Calculated properties

When Sc8Ni2Al [C2/m] is calculated with r2SCAN meta-GGA, the net spin moment is 0.00 Bohr magnetons per atom. When KVBr3 [P63/mmc] is calculated with r2SCAN+U+rVV10, the net spin moment is 0.00 Bohr magnetons per atom.